{"formula": "Ga2PdRu(110) surface", "sg": "#123", "case": "8.6 Å slab", "xc": "HSEsol", "remark": "doubtful: it includes the strain energy of another functional's geometry", "surface energy σ [J m⁻²]": 1.72}
{"formula": "W3V2Ta", "sg": "#123", "xc": "PBEsol", "remark": "without LO-TO splitting", "maximum zone-center phonon frequency (no LO-TO splitting) [cm-1]": 309}
{"formula": "Zr4Se3Te5", "sg": "#6", "xc": "r²SCAN+SOC", "near-Fermi-level density of states (DOS, window half-width ≈ 0.4 eV) [states/eV per atom]": 0.231}
{"formula": "InAlO2", "sg": "R-3m", "case": "neutral O interstitial, 28-atom cell", "xc": "LAK", "theoretical width of the largest electronic gap close to EF [eV]": 1.287, "theoretical electronic gap between occupied and empty levels [eV]": 1.287}